CdTa2O6 (C2/m) by HSE06 => mean Cd-site bond distance (CN = 6) 2.356 Å